Computed values

Within r2SCAN+rVV10, LiMoN2 (No. 160) is found to have a D_calc of 5.70 g/cm3, a cohesive energy (E_coh) of 4.98 eV/atom and a DOS(EF) of 0.59 per eV per atom.
Within r2SCAN+rVV10, SrMg2Pd (No. 63) is found to have a D_calc of 4.02 g/cm3, a signed distance to the hull of all other phases (positive above) of -13 meV/atom, a cohesive energy (E_coh) of 2.93 eV/atom and a DOS(EF) of 0.60 per eV per atom.